Simulation summary

| Crystal | Space group | Case | Theory | d$_{min}$(B–Te), q = +3 [Å] | d$_{min}$(B–Cd), q = +1 [Å] | d$_{min}$(B–Te), q = 0 [Å] | d$_{min}$(B–Cd), q = -1 [Å] |
|---|---|---|---|---|---|---|---|
| ordered Mg$_{0.75}$Cd$_{0.25}$Te | P$\bar{4}$3m | interstitial B (B$_{\mathrm{i}}$), chemically ordered alloy | r²SCAN+rVV10 | 2.34 | 2.16 | 2.13 | 2.22 |